r2SCAN+rVV10 run on Ru(0001) (clean surface), tetrakis(dimethylamido)hafnium adsorbed on a full inhibitor layer of thiophene (bound by thiophene → C4H4S*; 2.5 per nm²), slab cell with a surface area of 1.57 nm² (remark: not checked against measurements) finished: adsorption energy of the intact molecule, negative when bound = -1.03 eV